At the r2SCAN meta-GGA level, Sr-122 (SrFe₂As₂) (space group P2/c, monoclinic) shows a mass density of 5.49 g/cc, an energy relative to the most stable decomposition products of 82 meV atom⁻¹, a cohesive energy per atom of 3.93 eV per atom and a Fermi-level density of states of 0.18 per eV per atom. As measured, SrFe2As2 (ThCr2Si2 type, I4/mmm) has a density of 6.098 g/cm³ (single crystal, 250 K, single-crystal x-ray diffraction). According to r2SCAN meta-GGA, Mn₅Co₂Al₃ (space group P4/mmm, tetragonal) has a mass density of 6.10 g/cc, a cohesive energy per atom of 3.89 eV per atom and a Fermi-level density of states of 0.44 per eV per atom.